Computed values

We ran HSE06 on a neutral Se-on-Te antisite (site 4 of 5) in Sb4SeTe5 in Imm2 (30-atom cell, from the pure elements) (remark: doubtful: it includes the strain energy of another functional's geometry) and found that its ΔEf is -0.47 eV.
We ran GW (G₀W₀@r2SCAN) on Ti2NiPtGe2 (titanium nickel platinum germanide) in P-4m2, tetragonal and found that its calculated band gap is 0.79 eV.
When the Ga_B defect in Ta3B2 (tantalum boride) in P4/mbm, tetragonal (x_Ga = 12.5%) is calculated with PBEsol (remark: doubtful: the average over energy may be far from the value at the Fermi level itself, and can even change the other way), the density of electronic states g(E) within roughly 0.4 eV on either side of the Fermi level is 0.298 states/eV per atom.
When intermetallic TaNiCu in P-6m2, hexagonal is calculated with EAM (force field), the volume per atom is 13.3 Å³/atom.